First-principles data

ScMgAu (Pnma)
functional: r²SCAN
minimum Sc–Au interatomic distance: 2.79 Å
minimum Mg–Au interatomic distance: 2.92 Å

Sr2ZnNbO6 (P21/c)
functional: r²SCAN
minimum Nb–O interatomic distance: 1.97 Å
minimum Zn–O interatomic distance: 2.04 Å
minimum Sr–O interatomic distance: 2.56 Å

Y4Bi2SbAs (P2/m)
functional: r²SCAN+rVV10
minimum Y–As interatomic distance: 2.97 Å
minimum Y–Sb interatomic distance: 3.05 Å
minimum Y–Bi interatomic distance: 3.09 Å

Pt2MnGe (Cmcm)
functional: r²SCAN
minimum Pt–Ge interatomic distance: 2.47 Å
minimum Pt–Mn interatomic distance: 2.78 Å

Ti7P2S2 (Imm2)
functional: r²SCAN
minimum Ti–S interatomic distance: 2.39 Å
minimum Ti–P interatomic distance: 2.45 Å

Ti2Ni2Cu3 (C2/m)
functional: r²SCAN
closest Cu–Cu contact distance: 2.50 Å
minimum Ti–Ni interatomic distance: 2.50 Å

CrP2O7 (P21)
functional: r²SCAN+U
minimum P–O interatomic distance: 1.50 Å
minimum Cr–O interatomic distance: 1.87 Å

Fr2RbNbF6 (Fm-3m)
functional: r²SCAN
minimum Nb–F interatomic distance: 2.09 Å
minimum Rb–F interatomic distance: 2.68 Å
minimum Fr–F interatomic distance: 3.38 Å

Pt5Ge (P-1)
functional: r²SCAN
minimum Pt–Ge interatomic distance: 2.50 Å

SrCaSn (P63/mmc)
functional: r²SCAN
minimum Ca–Sn interatomic distance: 3.15 Å
minimum Sr–Ca interatomic distance: 3.70 Å

Ca2MgAu3Ge4 (P-4m2)
functional: r²SCAN
minimum Au–Ge interatomic distance: 2.49 Å
minimum Mg–Ge interatomic distance: 2.68 Å
minimum Ca–Ge interatomic distance: 3.23 Å

Ti6IrPt5 (C2/m)
functional: r²SCAN
minimum Ti–Ir interatomic distance: 2.73 Å
minimum Ti–Pt interatomic distance: 2.74 Å

TiNi6Zn (P4/mmm)
functional: r²SCAN
closest Ni–Ni contact distance: 2.51 Å
minimum Ni–Zn interatomic distance: 2.51 Å
minimum Ti–Ni interatomic distance: 2.51 Å

WCo2Rh (Cmcm)
functional: r²SCAN
minimum W–Co interatomic distance: 2.52 Å
minimum Co–Rh interatomic distance: 2.55 Å

SrCo3(CO3)4 (R3)
functional: r²SCAN+U
minimum C–O interatomic distance: 1.27 Å
minimum Co–O interatomic distance: 2.04 Å
minimum Sr–O interatomic distance: 2.48 Å

Sc3Cu8In (P3m1)
functional: r²SCAN
closest Cu–Cu contact distance: 2.46 Å
minimum Sc–Cu interatomic distance: 2.86 Å
minimum Cu–In interatomic distance: 2.88 Å

La2MnCo3 (Cmcm)
functional: r²SCAN
closest Co–Co contact distance: 2.39 Å
minimum Mn–Co interatomic distance: 2.57 Å
minimum La–Co interatomic distance: 2.99 Å

LiScSnF6 (P312)
functional: r²SCAN
minimum Sc–F interatomic distance: 2.02 Å
minimum Li–F interatomic distance: 2.03 Å
minimum Sn–F interatomic distance: 2.42 Å

MgCrO4·11H2O (P-1)
functional: r²SCAN+rVV10
minimum O–H interatomic distance: 0.97 Å
minimum Cr–O interatomic distance: 1.63 Å
minimum Mg–O interatomic distance: 2.03 Å

NaLiTcO4 (Cmcm)
functional: r²SCAN
minimum Tc–O interatomic distance: 1.75 Å
minimum Li–O interatomic distance: 1.95 Å
minimum Na–O interatomic distance: 2.38 Å

La6RhCl11 (C2/m)
functional: r²SCAN+rVV10
minimum La–Rh interatomic distance: 2.53 Å
minimum La–Cl interatomic distance: 2.89 Å

YPdTeO6 (P-31c)
functional: r²SCAN
minimum Te–O interatomic distance: 1.93 Å
minimum Pd–O interatomic distance: 2.10 Å
minimum Y–O interatomic distance: 2.29 Å

Hf2Rh2BiSb (Pm)
functional: r²SCAN
minimum Hf–Rh interatomic distance: 2.67 Å
minimum Rh–Sb interatomic distance: 2.70 Å
minimum Rh–Bi interatomic distance: 2.74 Å

SrCaCuO3 (Imm2)
functional: r²SCAN
minimum Cu–O interatomic distance: 1.92 Å
minimum Ca–O interatomic distance: 2.39 Å
minimum Sr–O interatomic distance: 2.42 Å